Relaxed structures from a DFT study of Mo substituting for Rh at the coincidence interface of RhAl(110) with O-terminated α-quartz SiO2(0001)

They can include metastable forms and reference structures, such as a clean host or a free molecule. Learned potentials proposed many of the starting structures, and made any amorphous part.

A periodic cell (Al61MoO72Rh60Si30), relaxed in r2SCAN with the first 38 atoms held:
224
Lattice="0 8.4245 0 -14.8926 0 0 0.5693 0.2004 23.4122" pbc="T T T"
Al -10.177 3.389 0.026
Al -4.3 7.672 0.021
Rh -2.67 1.131 0.125
Al -13.15 7.569 0.123
Rh -14.691 1.071 0.217
Rh -8.863 1.084 0.192
Rh -11.723 1.167 0.22
Rh -5.828 1.233 0.186
Rh -11.788 5.259 0.218
Rh -14.634 5.407 0.199
Rh -8.808 5.444 0.193
Rh -5.75 5.397 0.224
Rh -2.781 5.425 0.198
Si -7.641 7.001 20.704
Si -2.621 7.114 20.727
Si -10.2 2.523 20.787
Si -0.187 2.791 20.788
Si -5.125 2.963 20.756
Si -12.622 6.789 20.821
O -1.437 8.027 21.31
O -3.936 3.695 21.536
O -11.61 2.44 21.59
O -14.025 6.661 21.62
O -8.972 6.839 21.62
O -6.437 7.47 21.654
O -1.427 2.673 21.831
O -6.325 2.757 21.832
O -9.073 2.814 21.922
O -14.063 3.468 21.922
O -3.625 6.866 21.979
O -11.574 7.216 22.04
Al -0.347 7.653 22.608
Al -12.498 3.417 22.828
Al -9.851 7.687 22.899
Al -3.614 3.521 23.243
Al -6.742 3.625 23.315
Al -0.682 3.595 23.274
Al -6.664 7.776 23.361
Al -1.28 1.229 2.147
Al -7.271 1.252 2.135
Al -4.247 1.261 2.083
Rh -2.758 3.331 2.113
Rh -14.685 3.355 2.137
Al -7.248 5.475 2.129
Al -1.289 5.461 2.12
Al -13.2 1.249 2.174
Al -10.222 1.239 2.175
Rh -11.704 3.336 2.19
Rh -8.713 3.367 2.158
Rh -5.747 3.364 2.156
Al -13.195 5.438 2.197
Al -10.228 5.467 2.17
Al -4.254 5.46 2.154
Rh -14.694 7.532 2.2
Rh -11.68 7.555 2.187
Rh -8.724 7.572 2.185
Rh -5.748 7.59 2.16
Rh -2.779 7.587 2.164
Al -13.193 3.343 4.23
Al -1.269 3.349 4.195
Al -10.217 3.354 4.228
Al -7.22 3.362 4.223
Al -4.249 3.352 4.199
Rh -2.763 5.452 4.244
Al -13.189 7.554 4.222
Al -7.24 7.573 4.216
Al -4.242 7.576 4.209
Al -1.288 7.555 4.231
Rh -14.678 1.235 4.27
Rh -11.698 1.243 4.289
Rh -8.719 1.268 4.276
Rh -5.741 1.258 4.251
Rh -2.764 1.26 4.252
Rh -14.683 5.453 4.29
Rh -11.7 5.458 4.29
Rh -8.715 5.462 4.275
Rh -5.743 5.477 4.263
Al -10.194 7.562 4.25
Rh -14.671 3.344 6.338
Rh -8.715 3.364 6.339
Rh -5.739 3.366 6.334
Rh -2.759 3.353 6.303
Rh -11.699 7.554 6.345
Rh -8.702 7.572 6.345
Rh -5.745 7.576 6.329
Rh -2.761 7.566 6.314
Al -13.178 1.232 6.375
Al -10.189 1.245 6.383
Al -1.267 1.241 6.369
Al -7.218 1.251 6.382
Al -4.26 1.252 6.358
Rh -11.694 3.348 6.35
Al -13.193 5.443 6.406
Al -1.278 5.446 6.381
Al -10.199 5.451 6.382
Al -7.218 5.469 6.386
Al -4.246 5.462 6.362
Rh -14.67 7.547 6.364
Rh -11.67 1.231 8.419
Rh -8.706 1.24 8.448
Rh -2.773 1.231 8.369
Al -1.254 3.306 8.441
Al -7.229 3.355 8.428
Al -4.251 3.362 8.427
Rh -8.701 5.472 8.433
Rh -2.762 5.465 8.377
Al -10.202 7.553 8.42
Al -4.297 7.564 8.435
Al -1.232 7.574 8.444
Rh -5.737 1.245 8.451
Rh -14.604 1.262 8.464
Al -13.212 3.336 8.478
Al -10.191 3.342 8.475
Rh -14.684 5.377 8.52
Rh -11.689 5.418 8.456
Rh -5.735 5.481 8.466
Al -13.189 7.526 8.483
Al -7.198 7.584 8.515
Rh -11.761 3.209 10.398
Rh -8.682 3.312 10.391
Rh -5.726 3.293 10.404
Rh -2.777 3.448 10.372
Rh -11.667 7.49 10.396
Rh -8.764 7.493 10.395
Rh -2.755 7.464 10.358
Rh 0.19 7.423 10.488
Rh -5.682 7.588 10.545
Rh -1.295 1.227 10.636
Al -13.09 1.025 10.67
Al -4.069 1.236 10.702
Al -10.204 1.282 10.677
Al -10.15 5.376 10.722
Al -13.169 5.478 10.665
Al -7.236 5.55 10.657
Al -1.33 5.401 10.839
Al -7.154 1.234 10.896
Mo 0.135 3.041 10.886
Al -4.237 5.502 10.882
O -9.803 0.27 12.103
O -12.843 4.394 12.109
O -7.088 4.655 12.199
O -13.679 1.618 12.301
O -10.574 5.63 12.413
O -4.094 1.428 12.555
O -7.564 1.462 12.614
Al -1.805 7.469 12.571
Al -3.984 3.258 12.652
O -4.582 5.098 12.693
O -1.458 5.655 12.729
O -5.487 7.616 12.8
O -0.242 7.977 13.088
Si -11.678 4.805 13.235
Si -8.75 0.616 13.307
Si -6.055 4.828 13.412
Si -4.53 0.192 13.532
Si -14.061 0.637 13.564
O -2.567 3.381 13.619
O -5.454 3.347 13.992
O -10.944 3.55 13.951
Si -1.672 4.636 13.987
O -8.167 7.685 13.963
O -3.027 7.834 14.005
O -12.762 8.275 14.154
O -12.422 5.659 14.379
O -9.579 1.377 14.474
O -0.256 4.076 14.532
O -6.772 5.543 14.663
O 0.191 1.489 14.764
O -4.965 0.947 14.906
Si -10.351 2.621 15.132
O -2.358 5.537 15.144
Si -7.718 6.776 15.199
Si -12.696 7.017 15.189
Si -5.383 2.431 15.385
Si -2.821 7.025 15.491
Si -0.216 2.813 15.554
O -11.623 2.18 16.032
O -6.843 2.434 16.007
O -9.067 6.318 15.973
O -14.112 6.886 15.964
O -1.659 2.595 16.228
O -9.298 3.334 16.15
O -4.253 6.988 16.163
O -11.538 7.214 16.29
O -6.817 7.557 16.29
O -4.271 3.071 16.361
O -1.684 7.723 16.385
O -14.026 3.126 16.689
Si -7.962 3.027 17.013
Si -10.125 6.966 17.02
Si -0.293 7.251 17.104
Si -12.545 2.79 17.205
Si -2.886 2.935 17.208
Si -5.479 7.351 17.159
O -9.644 8.401 17.575
O -7.437 4.404 17.656
O -11.963 4.168 17.789
O -5.182 0.32 17.909
O -2.575 4.307 18
O -0.534 5.959 18.043
O 0.221 8.493 17.995
O -8.158 1.972 18.213
O -5.583 6.132 18.2
O -3.006 1.733 18.268
O -10.259 6.013 18.326
O -12.619 1.703 18.389
Si -8.885 0.669 18.819
Si -6.484 4.956 18.84
Si -1.417 4.939 18.941
Si -4.058 0.75 18.995
Si -11.128 4.836 18.991
Si -13.636 0.671 19.076
O -5.557 3.772 19.414
O -0.457 3.766 19.532
O -3.307 7.832 19.456
O -7.846 8.062 19.485
O -10.199 3.742 19.712
O -12.719 7.932 19.704
O -9.911 1.147 19.985
O -7.365 5.55 20.043
O -12.145 5.425 20.117
O 0.435 1.418 20.246
O -2.071 5.693 20.191
O -4.711 1.474 20.261

A periodic cell (Al61MoO72Rh60Si30), relaxed in r2SCAN with the first 38 atoms held:
224
Lattice="0 8.4245 0 -14.8926 0 0 0.5693 0.2004 23.4122" pbc="T T T"
Al -10.177 3.389 0.026
Al -4.3 7.672 0.021
Rh -2.67 1.131 0.125
Al -13.15 7.569 0.123
Rh -14.691 1.071 0.217
Rh -8.863 1.084 0.192
Rh -11.723 1.167 0.22
Rh -5.828 1.233 0.186
Rh -11.788 5.259 0.218
Rh -14.634 5.407 0.199
Rh -8.808 5.444 0.193
Rh -5.75 5.397 0.224
Rh -2.781 5.425 0.198
Si -7.641 7.001 20.704
Si -2.621 7.114 20.727
Si -10.2 2.523 20.787
Si -0.187 2.791 20.788
Si -5.125 2.963 20.756
Si -12.622 6.789 20.821
O -1.437 8.027 21.31
O -3.936 3.695 21.536
O -11.61 2.44 21.59
O -14.025 6.661 21.62
O -8.972 6.839 21.62
O -6.437 7.47 21.654
O -1.427 2.673 21.831
O -6.325 2.757 21.832
O -9.073 2.814 21.922
O -14.063 3.468 21.922
O -3.625 6.866 21.979
O -11.574 7.216 22.04
Al -0.347 7.653 22.608
Al -12.498 3.417 22.828
Al -9.851 7.687 22.899
Al -3.614 3.521 23.243
Al -6.742 3.625 23.315
Al -0.682 3.595 23.274
Al -6.664 7.776 23.361
Al -7.276 1.269 2.138
Al -4.255 1.277 2.082
Al -1.287 1.251 2.143
Rh -2.768 3.347 2.109
Rh -14.689 3.375 2.129
Al -7.254 5.492 2.131
Al -1.295 5.48 2.116
Al -13.201 1.272 2.169
Al -10.224 1.261 2.175
Rh -11.705 3.357 2.186
Rh -8.717 3.384 2.16
Rh -5.756 3.378 2.156
Al -13.198 5.461 2.195
Al -10.229 5.488 2.17
Al -4.262 5.476 2.153
Rh -14.702 7.55 2.185
Rh -11.68 7.575 2.184
Rh -8.729 7.59 2.186
Rh -5.757 7.604 2.16
Rh -2.789 7.604 2.16
Rh -14.687 1.271 4.247
Rh -2.781 1.29 4.247
Al -13.199 3.38 4.219
Al -10.223 3.388 4.227
Al -7.231 3.389 4.224
Al -4.265 3.377 4.197
Al -1.281 3.379 4.182
Rh -2.779 5.473 4.239
Al -13.194 7.59 4.204
Al -10.196 7.596 4.25
Al -7.255 7.601 4.226
Al -4.263 7.601 4.2
Al -1.3 7.585 4.212
Rh -11.701 1.281 4.285
Rh -8.729 1.299 4.282
Rh -5.755 1.282 4.256
Rh -14.694 5.487 4.27
Rh -11.704 5.495 4.287
Rh -8.724 5.493 4.281
Rh -5.758 5.503 4.266
Al -1.285 1.282 6.346
Rh -14.687 3.399 6.31
Rh -11.702 3.409 6.347
Rh -8.727 3.408 6.343
Rh -5.759 3.397 6.336
Rh -2.781 3.387 6.303
Rh -14.68 7.605 6.291
Rh -11.701 7.613 6.333
Rh -5.762 7.608 6.336
Rh -2.792 7.595 6.287
Al -13.182 1.294 6.358
Al -10.206 1.294 6.403
Al -7.237 1.287 6.393
Al -4.275 1.28 6.365
Al -13.206 5.502 6.396
Al -10.213 5.509 6.397
Al -7.24 5.508 6.398
Al -4.268 5.495 6.365
Al -1.289 5.493 6.365
Rh -8.723 7.617 6.36
Al -1.302 7.609 8.348
Rh -14.642 1.233 8.376
Rh -2.785 1.25 8.38
Rh -11.688 1.314 8.441
Al -13.216 3.416 8.426
Al -7.253 3.399 8.445
Al -4.285 3.385 8.417
Al -1.279 3.356 8.376
Rh -2.789 5.489 8.383
Al -13.191 7.617 8.402
Rh -8.721 1.29 8.462
Rh -5.751 1.276 8.459
Al -10.193 3.411 8.458
Rh -11.706 5.519 8.47
Rh -8.725 5.535 8.452
Rh -5.753 5.514 8.474
Rh 0.189 5.584 8.456
Al -10.257 7.624 8.476
Al -7.214 7.627 8.518
Al -4.309 7.595 8.454
Rh -2.831 3.428 10.349
Rh 0.122 3.478 10.325
Rh -11.706 3.347 10.385
Rh -5.739 3.317 10.413
Rh -8.717 3.369 10.394
Rh -2.721 7.467 10.375
Rh -11.93 7.618 10.425
Rh -8.772 7.565 10.402
Rh -1.181 1.248 10.634
Rh -5.7 7.609 10.558
Mo 0.103 7.711 10.633
Al -4.084 1.214 10.692
Al -10.248 1.328 10.707
Al -7.258 5.574 10.667
Al -13.192 1.476 10.841
Al -13.179 5.413 10.785
Al -10.183 5.546 10.791
Al -7.176 1.296 10.912
Al -1.38 5.362 10.886
Al -4.255 5.513 10.889
O -9.828 0.319 12.127
O -12.585 4.468 12.202
O -7.086 4.652 12.193
O -4.037 1.398 12.545
O -10.342 5.681 12.538
O -7.558 1.446 12.64
O -13.346 1.565 12.583
Al -3.972 3.247 12.64
Al -1.803 7.377 12.629
O -4.586 5.089 12.701
O -1.434 5.594 12.784
O -5.444 7.606 12.808
O -0.139 7.953 12.872
Si -8.739 0.582 13.321
Si -11.439 4.807 13.321
Si -6.058 4.798 13.415
Si -4.484 0.179 13.537
Si -13.948 0.535 13.627
O -2.604 3.347 13.671
O -10.7 3.496 13.922
O -8.138 7.626 13.915
O -5.456 3.314 13.981
Si -1.639 4.546 14.027
O -2.97 7.796 14.027
O -12.764 8.057 14.255
O -0.237 3.924 14.522
O -9.511 1.276 14.568
O -12.193 5.51 14.571
O -6.777 5.5 14.672
O 0.132 1.273 14.817
O -4.903 0.936 14.911
Si -10.26 2.569 15.158
O -2.278 5.494 15.184
Si -7.713 6.753 15.186
Si -12.648 6.851 15.32
Si -5.344 2.418 15.386
Si -2.775 6.973 15.524
Si -0.201 2.666 15.551
O -11.583 2.19 16.012
O -6.79 2.398 16.04
O -9.069 6.338 15.977
O -14.102 6.689 16.02
O -9.243 3.292 16.2
O -4.219 6.951 16.166
O -1.642 2.519 16.251
O -6.787 7.536 16.26
O -4.236 3.076 16.352
O -1.64 7.687 16.406
O -11.56 7.194 16.453
O -14 3.019 16.666
Si -7.901 3.008 17.045
Si -10.092 6.965 17.072
Si -0.251 7.215 17.132
Si -5.457 7.343 17.145
Si -12.505 2.782 17.193
Si -2.861 2.926 17.212
O -9.605 8.41 17.594
O -7.392 4.406 17.651
O -11.958 4.185 17.768
O -5.153 0.321 17.879
O 0.316 8.496 17.934
O -2.537 4.315 17.973
O -0.522 6 18.149
O -5.566 6.15 18.214
O -3.005 1.756 18.305
O -8.099 1.977 18.265
O -12.554 1.721 18.407
O -10.191 5.994 18.368
Si -8.856 0.679 18.84
Si -6.462 4.967 18.846
Si -4.059 0.752 18.998
Si -11.12 4.835 18.986
Si -1.423 4.94 18.967
Si -13.595 0.688 19.062
O -5.536 3.784 19.418
O -0.459 3.771 19.542
O -3.303 7.837 19.457
O -7.822 8.062 19.49
O -10.209 3.727 19.704
O -12.704 7.946 19.719
O -9.893 1.142 20.001
O -7.358 5.549 20.045
O -12.145 5.431 20.104
O 0.434 1.428 20.21
O -2.111 5.671 20.212
O -4.735 1.467 20.257

A periodic cell (Al61MoO72Rh60Si30), relaxed in r2SCAN with the first 38 atoms held:
224
Lattice="0 8.4245 0 -14.8926 0 0 0.5693 0.2004 23.4122" pbc="T T T"
Al -10.177 3.389 0.026
Al -4.3 7.672 0.021
Rh -2.67 1.131 0.125
Al -13.15 7.569 0.123
Rh -14.691 1.071 0.217
Rh -8.863 1.084 0.192
Rh -11.723 1.167 0.22
Rh -5.828 1.233 0.186
Rh -11.788 5.259 0.218
Rh -14.634 5.407 0.199
Rh -8.808 5.444 0.193
Rh -5.75 5.397 0.224
Rh -2.781 5.425 0.198
Si -7.641 7.001 20.704
Si -2.621 7.114 20.727
Si -10.2 2.523 20.787
Si -0.187 2.791 20.788
Si -5.125 2.963 20.756
Si -12.622 6.789 20.821
O -1.437 8.027 21.31
O -3.936 3.695 21.536
O -11.61 2.44 21.59
O -14.025 6.661 21.62
O -8.972 6.839 21.62
O -6.437 7.47 21.654
O -1.427 2.673 21.831
O -6.325 2.757 21.832
O -9.073 2.814 21.922
O -14.063 3.468 21.922
O -3.625 6.866 21.979
O -11.574 7.216 22.04
Al -0.347 7.653 22.608
Al -12.498 3.417 22.828
Al -9.851 7.687 22.899
Al -3.614 3.521 23.243
Al -6.742 3.625 23.315
Al -0.682 3.595 23.274
Al -6.664 7.776 23.361
Al -1.289 1.239 2.145
Al -7.279 1.261 2.136
Al -4.255 1.269 2.082
Rh -2.77 3.34 2.111
Rh -14.693 3.364 2.13
Al -7.255 5.484 2.128
Al -1.297 5.471 2.116
Al -10.227 1.25 2.175
Al -13.205 1.26 2.172
Rh -11.71 3.347 2.185
Rh -8.72 3.376 2.159
Rh -5.76 3.372 2.155
Al -13.201 5.45 2.194
Al -10.233 5.479 2.167
Al -4.264 5.468 2.152
Rh -14.705 7.541 2.19
Rh -11.684 7.566 2.185
Rh -8.732 7.581 2.186
Rh -5.759 7.597 2.16
Rh -2.791 7.595 2.163
Rh -2.785 1.274 4.247
Al -13.207 3.362 4.222
Al -10.226 3.371 4.223
Al -7.237 3.375 4.226
Al -4.272 3.364 4.192
Al -1.282 3.363 4.188
Rh -2.781 5.464 4.24
Al -13.204 7.572 4.215
Al -10.204 7.581 4.25
Al -7.257 7.589 4.221
Al -4.264 7.589 4.204
Al -1.298 7.571 4.227
Rh -14.691 1.252 4.253
Rh -11.706 1.263 4.284
Rh -8.733 1.285 4.28
Rh -5.76 1.27 4.252
Rh -14.698 5.469 4.271
Rh -11.708 5.478 4.282
Rh -8.728 5.478 4.277
Rh -5.763 5.49 4.263
Al -1.289 1.262 6.347
Rh -14.692 3.359 6.321
Rh -11.699 3.381 6.334
Rh -8.734 3.386 6.345
Rh -5.766 3.382 6.337
Rh -2.801 3.37 6.293
Rh -14.683 7.59 6.338
Rh -11.707 7.585 6.335
Rh -5.771 7.593 6.334
Rh -2.802 7.58 6.299
Al -13.191 1.264 6.367
Al -10.212 1.272 6.403
Al -7.243 1.271 6.39
Al -4.29 1.266 6.363
Al -13.205 5.476 6.378
Al -10.215 5.481 6.389
Al -7.246 5.489 6.395
Al -4.281 5.479 6.355
Al -1.297 5.471 6.357
Rh -8.725 7.597 6.352
Rh -2.782 1.227 8.359
Rh -11.709 1.273 8.426
Al -13.187 3.385 8.414
Al -7.261 3.38 8.441
Al -4.29 3.358 8.43
Al -1.334 3.399 8.375
Rh -14.683 5.468 8.419
Rh -8.728 5.503 8.449
Rh -2.816 5.476 8.373
Al -1.303 7.512 8.407
Al -10.234 7.598 8.441
Al -4.324 7.586 8.446
Rh -8.724 1.267 8.461
Rh -5.762 1.261 8.462
Al -10.219 3.367 8.482
Rh -11.697 5.464 8.458
Rh -5.762 5.496 8.472
Al -13.178 7.546 8.459
Al -7.225 7.603 8.521
Mo 0.148 1.244 8.633
Rh 0.138 3.432 10.341
Rh -11.774 3.254 10.411
Rh -8.721 3.335 10.399
Rh -5.761 3.297 10.421
Rh -2.833 3.447 10.361
Rh -8.785 7.535 10.407
Rh -2.749 7.474 10.368
Rh -11.732 7.561 10.406
Rh 0.181 7.437 10.454
Rh -5.706 7.601 10.557
Al -4.089 1.224 10.683
Al -10.248 1.312 10.71
Rh -1.302 1.272 10.661
Al -13.167 5.454 10.742
Al -7.265 5.567 10.661
Al -1.356 5.404 10.789
Al -10.184 5.456 10.768
Al -13.236 1.222 10.901
Al -7.191 1.261 10.931
Al -4.271 5.52 10.888
O -9.839 0.294 12.13
O -12.632 4.483 12.171
O -7.076 4.627 12.177
O -4.053 1.398 12.536
O -10.374 5.657 12.508
O -13.433 1.47 12.597
Al -3.996 3.236 12.649
Al -1.715 7.459 12.577
O -7.587 1.443 12.653
O -4.587 5.083 12.692
O -1.396 5.619 12.664
O -5.478 7.61 12.789
Si -8.766 0.575 13.337
Si -11.48 4.799 13.301
O -0.25 7.967 13.292
Si -6.058 4.793 13.407
Si -4.491 0.162 13.518
O -2.541 3.363 13.547
Si -13.968 0.529 13.768
O -10.741 3.484 13.899
Si -1.601 4.583 13.925
O -8.16 7.623 13.934
O -5.445 3.312 13.979
O -3.004 7.79 13.977
O -12.713 8.081 14.319
O -0.209 3.982 14.477
O -9.557 1.272 14.569
O -12.209 5.51 14.556
O -6.781 5.494 14.657
O -4.92 0.924 14.892
O 0.33 1.4 14.993
O -2.281 5.502 15.082
Si -10.297 2.576 15.152
Si -7.706 6.748 15.192
Si -12.632 6.844 15.344
Si -5.349 2.401 15.382
Si -2.764 6.976 15.46
Si -0.151 2.798 15.59
O -11.624 2.233 16.014
O -6.798 2.399 16.028
O -9.044 6.32 16.003
O -14.077 6.679 16.058
O -4.195 6.934 16.147
O -1.619 2.611 16.23
O -9.254 3.29 16.179
O -6.762 7.53 16.247
O -4.231 3.059 16.336
O -1.632 7.677 16.359
O -11.538 7.133 16.486
O -14.002 3.241 16.73
Si -7.912 3.012 17.03
Si -10.065 6.955 17.094
Si -0.262 7.213 17.124
Si -5.428 7.332 17.127
Si -12.52 2.845 17.208
Si -2.854 2.938 17.199
O -7.392 4.406 17.638
O -9.591 8.416 17.582
O -11.883 4.205 17.787
O -5.133 0.312 17.863
O -2.572 4.317 17.994
O 0.28 8.491 17.952
O -0.558 6.001 18.141
O -5.555 6.141 18.199
O -2.981 1.742 18.269
O -8.105 1.987 18.257
O -12.605 1.744 18.386
O -10.139 6.021 18.42
Si -8.854 0.686 18.836
Si -6.461 4.968 18.835
Si -4.042 0.754 18.979
Si -11.077 4.857 19.013
Si -1.44 4.939 18.97
Si -13.613 0.687 19.058
O -5.544 3.785 19.421
O -0.471 3.769 19.543
O -3.295 7.838 19.455
O -7.823 8.076 19.5
O -10.175 3.746 19.733
O -12.71 7.95 19.717
O -9.903 1.149 19.988
O -7.356 5.557 20.032
O -12.13 5.434 20.115
O 0.433 1.424 20.223
O -4.718 1.478 20.236
O -2.112 5.667 20.227

A periodic cell (Al61MoO72Rh60Si30), relaxed in r2SCAN with the first 38 atoms held:
224
Lattice="0 8.4245 0 -14.8926 0 0 0.5693 0.2004 23.4122" pbc="T T T"
Al -10.177 3.389 0.026
Al -4.3 7.672 0.021
Rh -2.67 1.131 0.125
Al -13.15 7.569 0.123
Rh -14.691 1.071 0.217
Rh -8.863 1.084 0.192
Rh -11.723 1.167 0.22
Rh -5.828 1.233 0.186
Rh -11.788 5.259 0.218
Rh -14.634 5.407 0.199
Rh -8.808 5.444 0.193
Rh -5.75 5.397 0.224
Rh -2.781 5.425 0.198
Si -7.641 7.001 20.704
Si -2.621 7.114 20.727
Si -10.2 2.523 20.787
Si -0.187 2.791 20.788
Si -5.125 2.963 20.756
Si -12.622 6.789 20.821
O -1.437 8.027 21.31
O -3.936 3.695 21.536
O -11.61 2.44 21.59
O -14.025 6.661 21.62
O -8.972 6.839 21.62
O -6.437 7.47 21.654
O -1.427 2.673 21.831
O -6.325 2.757 21.832
O -9.073 2.814 21.922
O -14.063 3.468 21.922
O -3.625 6.866 21.979
O -11.574 7.216 22.04
Al -0.347 7.653 22.608
Al -12.498 3.417 22.828
Al -9.851 7.687 22.899
Al -3.614 3.521 23.243
Al -6.742 3.625 23.315
Al -0.682 3.595 23.274
Al -6.664 7.776 23.361
Al -1.286 1.241 2.147
Al -7.276 1.262 2.134
Al -4.251 1.271 2.084
Rh -2.766 3.343 2.117
Rh -14.691 3.367 2.131
Al -7.251 5.486 2.129
Al -1.295 5.474 2.119
Al -13.203 1.262 2.17
Al -10.225 1.251 2.174
Rh -11.705 3.348 2.184
Rh -8.715 3.377 2.159
Rh -5.753 3.374 2.158
Al -13.199 5.451 2.195
Al -10.229 5.48 2.166
Al -4.259 5.471 2.155
Rh -14.702 7.542 2.193
Rh -11.68 7.567 2.182
Rh -8.728 7.583 2.186
Rh -5.753 7.598 2.163
Rh -2.788 7.598 2.171
Al -13.195 3.363 4.216
Al -10.221 3.373 4.222
Al -7.229 3.379 4.225
Al -4.261 3.368 4.203
Al -1.28 3.366 4.194
Al -13.193 7.576 4.209
Al -10.2 7.583 4.249
Al -7.252 7.589 4.218
Al -4.25 7.589 4.216
Al -1.298 7.574 4.231
Rh -14.684 1.256 4.257
Rh -11.701 1.265 4.284
Rh -8.728 1.287 4.278
Rh -5.756 1.272 4.25
Rh -2.778 1.28 4.255
Rh -14.692 5.471 4.277
Rh -11.701 5.481 4.281
Rh -8.722 5.48 4.276
Rh -5.752 5.493 4.267
Rh -2.773 5.464 4.254
Al -4.291 1.269 6.348
Al -1.273 1.262 6.348
Rh -14.668 3.375 6.31
Rh -11.696 3.381 6.337
Rh -8.729 3.39 6.341
Rh -5.759 3.388 6.337
Rh -2.779 3.357 6.327
Rh -14.665 7.579 6.322
Rh -11.702 7.592 6.339
Rh -8.719 7.599 6.349
Rh -5.769 7.593 6.329
Rh -2.778 7.595 6.332
Al -13.178 1.263 6.374
Al -10.205 1.275 6.395
Al -7.239 1.274 6.388
Al -13.181 5.481 6.379
Al -10.211 5.485 6.388
Al -7.241 5.491 6.39
Al -4.258 5.481 6.367
Al -1.291 5.477 6.369
Rh -14.641 1.257 8.4
Rh -11.683 1.284 8.439
Al -13.19 3.371 8.432
Al -7.26 3.376 8.434
Al -4.288 3.393 8.44
Al -1.236 3.407 8.383
Rh -14.653 5.489 8.424
Rh -8.723 5.509 8.445
Rh -2.787 5.477 8.405
Al -1.188 7.537 8.437
Al -10.231 7.595 8.438
Al -4.353 7.561 8.429
Rh -8.721 1.272 8.456
Rh -5.749 1.268 8.453
Al -10.21 3.386 8.475
Rh -11.698 5.474 8.454
Rh -5.769 5.495 8.473
Al -13.19 7.592 8.479
Al -7.227 7.617 8.515
Mo -2.713 1.226 8.584
Rh -11.751 3.286 10.401
Rh -8.713 3.342 10.396
Rh -5.761 3.307 10.425
Rh 0.149 3.402 10.358
Rh -2.8 3.463 10.4
Rh -2.775 7.436 10.357
Rh -8.782 7.543 10.405
Rh -11.727 7.554 10.395
Rh 0.2 7.456 10.517
Rh -1.421 1.25 10.619
Rh -5.723 7.594 10.559
Al -13.268 1.238 10.703
Al -10.249 1.316 10.7
Al -7.281 5.564 10.669
Al -4.236 1.235 10.77
Al -13.191 5.448 10.759
Al -1.27 5.412 10.806
Al -10.183 5.468 10.77
Al -7.212 1.265 10.916
Al -4.315 5.5 10.865
O -9.848 0.316 12.134
O -12.631 4.488 12.181
O -7.125 4.645 12.204
O -13.401 1.511 12.427
O -10.363 5.663 12.513
O -7.581 1.447 12.647
O -4.1 1.411 12.589
Al -1.785 7.457 12.565
Al -4.043 3.245 12.677
O -4.623 5.073 12.685
O -1.427 5.65 12.694
O -5.474 7.597 12.82
O -0.211 8.025 12.962
Si -8.766 0.59 13.331
Si -11.479 4.817 13.302
Si -6.094 4.804 13.419
O -2.569 3.382 13.539
Si -4.52 0.166 13.562
Si -13.966 0.573 13.587
O -10.756 3.504 13.922
Si -1.637 4.599 13.937
O -8.164 7.638 13.934
O -5.474 3.324 14.004
O -2.999 7.814 13.998
O -12.763 8.107 14.218
O -0.243 4.004 14.483
O -12.217 5.552 14.54
O -9.543 1.295 14.568
O -6.796 5.509 14.679
O 0.227 1.396 14.792
O -4.944 0.928 14.933
O -2.323 5.503 15.1
Si -10.298 2.585 15.159
Si -7.73 6.762 15.198
Si -12.655 6.902 15.286
Si -5.372 2.413 15.406
Si -0.191 2.755 15.523
Si -2.79 6.981 15.481
O -11.621 2.207 16.012
O -6.82 2.407 16.047
O -9.081 6.336 15.988
O -14.101 6.735 16
O -4.228 6.953 16.145
O -1.648 2.562 16.191
O -9.274 3.302 16.201
O -4.245 3.071 16.348
O -6.797 7.539 16.269
O -11.563 7.221 16.425
O -1.651 7.677 16.371
O -14.024 3.119 16.671
Si -7.933 3.019 17.05
Si -10.11 6.976 17.069
Si -0.265 7.218 17.113
Si -5.457 7.341 17.139
Si -12.539 2.807 17.192
Si -2.855 2.925 17.188
O -9.613 8.417 17.592
O -7.409 4.413 17.653
O -11.957 4.189 17.78
O -5.15 0.316 17.876
O 0.273 8.491 17.947
O -2.541 4.304 17.969
O -0.53 5.984 18.112
O -5.564 6.142 18.202
O -2.986 1.736 18.263
O -8.12 1.986 18.27
O -12.603 1.725 18.386
O -10.214 6.012 18.37
Si -8.865 0.679 18.842
Si -6.466 4.967 18.843
Si -4.046 0.753 18.983
Si -11.121 4.839 18.994
Si -1.423 4.937 18.956
Si -13.619 0.68 19.059
O -5.544 3.783 19.418
O -0.46 3.771 19.541
O -3.299 7.838 19.455
O -7.827 8.065 19.492
O -10.203 3.732 19.707
O -12.716 7.942 19.711
O -9.904 1.14 20.002
O -7.358 5.552 20.042
O -12.145 5.427 20.116
O 0.427 1.422 20.219
O -4.716 1.478 20.241
O -2.106 5.676 20.2
